DFT results

We ran PBEsol ΔSCF on r²SCAN+rVV10 geometries on a surface Ni atom (bonded to 4 Si, and to C and Al of the adsorbate; 0.3 Å above the adsorbate-free surface's top heavy atom) beside intact adsorbed AlMe2(OiPr) on pristine (010) facet of Pnma NiSi (smallest lattice constant b) (areal coverage of 0.44 per square nanometer) (remark: its lab check passed, but had no case like this; the thin slab distorts; the surface is metastable, as it has a lower form; its calibration, in a metal, may not carry over; at best metastable, as a reacted form is lower) and found that its EB(Ni 2p3/2) (EF = 0, calibrated to one experimental line) is 852.88 eV.

We ran PBEsol ΔSCF on r²SCAN+rVV10 geometries on a surface Ni atom (bonded to 9 Ni, and to Cl and Mo of the adsorbate; 0.1 Å above the adsorbate-free surface's top heavy atom; one of 2 alike) beside the adsorbed product of the step MoCl5 → MoCl4* + Cl* on clean (111) surface of nickel (areal coverage of 1.20 per square nanometer) (remark: its lab check passed, but had no case like this; its calibration, in a metal, may not carry over; the product may have lower forms; about the mean of a spin-split line) and found that its EB(Ni 2p3/2) (EF = 0, calibrated to one experimental line) is 851.98 eV.